Relaxed structures from a DFT study of cyclo[CCHCH2CHCCHCH2CH] adsorbed on Pt(111)

They can include metastable forms and reference structures, such as a clean host or a free molecule. Learned potentials proposed many of the starting structures, and made any amorphous part.

A slab (C8H8Pt76), relaxed in rev-vdW-DF2 with the first 38 atoms held:
92
Lattice="12.1874 0 0 -6.0937 10.5546 0 0 0 25" pbc="T T F"
Pt 0 0 6
Pt 4.811 0.555 6
Pt 9.622 1.111 6
Pt 2.245 1.667 6
Pt 7.056 2.222 6
Pt -0.321 2.777 6
Pt 4.49 3.333 6
Pt 9.301 3.889 6
Pt 1.924 4.444 6
Pt 6.735 5 6
Pt -0.641 5.555 6
Pt 4.169 6.111 6
Pt -3.207 6.666 6
Pt 1.604 7.222 6
Pt 6.414 7.777 6
Pt -0.962 8.333 6
Pt 3.849 8.888 6
Pt -3.528 9.444 6
Pt 1.283 9.999 6
Pt 3.207 0.37 8.283
Pt 8.018 0.926 8.283
Pt 0.641 1.481 8.283
Pt 5.452 2.037 8.283
Pt 10.263 2.592 8.283
Pt 2.886 3.148 8.283
Pt 7.697 3.703 8.283
Pt 0.321 4.259 8.283
Pt 5.132 4.814 8.283
Pt -2.245 5.37 8.283
Pt 2.566 5.925 8.283
Pt 7.377 6.481 8.283
Pt 0 7.036 8.283
Pt 4.811 7.592 8.283
Pt -2.566 8.147 8.283
Pt 2.245 8.703 8.283
Pt -5.132 9.258 8.283
Pt -0.321 9.814 8.283
Pt 4.49 10.369 8.283
Pt 6.421 0.724 10.534
Pt 3.867 1.862 10.529
Pt 8.678 2.389 10.524
Pt 1.305 2.977 10.539
Pt -1.269 4.067 10.536
Pt 0.959 5.755 10.544
Pt 5.782 6.294 10.537
Pt 0.622 8.506 10.54
Pt 5.457 9.072 10.536
Pt 1.62 0.181 10.56
Pt 11.252 1.28 10.556
Pt 6.119 3.53 10.553
Pt 3.545 4.673 10.577
Pt 8.353 5.185 10.562
Pt -1.642 6.841 10.608
Pt 3.229 7.41 10.623
Pt -4.151 7.96 10.551
Pt -1.961 9.621 10.603
Pt 2.904 10.143 10.578
Pt 4.834 0.555 12.84
Pt 9.622 1.13 12.827
Pt 2.279 1.699 12.82
Pt 7.074 2.204 12.825
Pt -0.294 2.792 12.836
Pt 4.502 3.313 12.819
Pt 9.339 3.866 12.826
Pt 1.939 4.466 12.842
Pt 6.427 7.778 12.777
Pt 1.296 9.992 12.843
Pt 0.007 0.057 12.874
Pt 6.753 4.942 12.88
Pt -0.618 5.551 12.853
Pt 1.613 7.231 12.86
Pt -0.937 8.331 12.867
Pt 4.187 6.089 13.028
Pt -3.159 6.647 13.03
Pt 3.86 8.917 13.026
Pt -3.482 9.463 13.026
C 6.615 6.358 14.328
C 6.29 9.204 14.326
C 5.23 6.343 14.882
C 7.964 6.653 14.884
C 4.937 8.91 14.88
C -4.517 9.222 14.881
H 4.522 9.758 15.449
H 5.013 5.423 15.45
H 8.379 5.806 15.455
H -4.302 10.142 15.45
C 4.755 7.589 15.628
C -4.042 7.976 15.628
H 3.692 7.468 15.882
H -2.979 8.098 15.884
H 5.305 7.653 16.593
H 7.595 7.913 16.593

A slab (C8H8Pt76), relaxed in rev-vdW-DF2 with the first 38 atoms held:
92
Lattice="12.1874 0 0 -6.0937 10.5546 0 0 0 25" pbc="T T F"
Pt 0 0 6
Pt 4.811 0.555 6
Pt 9.622 1.111 6
Pt 2.245 1.667 6
Pt 7.056 2.222 6
Pt -0.321 2.777 6
Pt 4.49 3.333 6
Pt 9.301 3.889 6
Pt 1.924 4.444 6
Pt 6.735 5 6
Pt -0.641 5.555 6
Pt 4.169 6.111 6
Pt -3.207 6.666 6
Pt 1.604 7.222 6
Pt 6.414 7.777 6
Pt -0.962 8.333 6
Pt 3.849 8.888 6
Pt -3.528 9.444 6
Pt 1.283 9.999 6
Pt 3.207 0.37 8.283
Pt 8.018 0.926 8.283
Pt 0.641 1.481 8.283
Pt 5.452 2.037 8.283
Pt 10.263 2.592 8.283
Pt 2.886 3.148 8.283
Pt 7.697 3.703 8.283
Pt 0.321 4.259 8.283
Pt 5.132 4.814 8.283
Pt -2.245 5.37 8.283
Pt 2.566 5.925 8.283
Pt 7.377 6.481 8.283
Pt 0 7.036 8.283
Pt 4.811 7.592 8.283
Pt -2.566 8.147 8.283
Pt 2.245 8.703 8.283
Pt -5.132 9.258 8.283
Pt -0.321 9.814 8.283
Pt 4.49 10.369 8.283
Pt 6.424 0.734 10.532
Pt 11.244 1.254 10.518
Pt 3.874 1.849 10.532
Pt 8.669 2.376 10.514
Pt 1.305 2.937 10.527
Pt -1.266 4.043 10.509
Pt 3.556 4.614 10.53
Pt 0.981 5.723 10.514
Pt 5.797 6.285 10.546
Pt 3.204 7.391 10.529
Pt -1.918 9.613 10.549
Pt 2.882 10.146 10.521
Pt 1.633 0.142 10.552
Pt 6.143 3.556 10.597
Pt -4.137 7.92 10.61
Pt 0.593 8.489 10.594
Pt 5.475 9.029 10.554
Pt 8.371 5.204 10.661
Pt -1.627 6.833 10.655
Pt 4.853 0.579 12.82
Pt 9.664 1.01 12.823
Pt 2.28 1.659 12.834
Pt 7.09 2.182 12.835
Pt -0.253 2.684 12.83
Pt 4.511 3.295 12.849
Pt 9.39 3.671 12.775
Pt 2.004 4.385 12.834
Pt -0.464 5.408 12.77
Pt 4.149 6.092 12.815
Pt 1.629 7.185 12.841
Pt 3.838 8.856 12.838
Pt 1.325 9.979 12.841
Pt -6.077 10.531 12.828
Pt 6.375 7.802 12.866
Pt -3.539 9.484 12.863
Pt 6.662 4.961 12.976
Pt -0.898 8.399 12.97
Pt -2.993 6.382 13.167
C 7.426 5.993 14.545
C -2.108 7.963 14.539
C 6.851 7.324 14.845
C -3.213 8.9 14.843
H 8.667 4.29 15.022
H -0.841 6.277 15.012
C 8.517 5.366 15.185
C -1.827 6.734 15.177
H 5.872 7.217 15.342
H -2.826 9.806 15.339
C -4.52 8.443 15.511
H -5.177 9.328 15.539
C -2.726 6.026 16.166
H -4.333 8.193 16.575
H -2.16 5.266 16.719
H -3.218 6.692 16.881
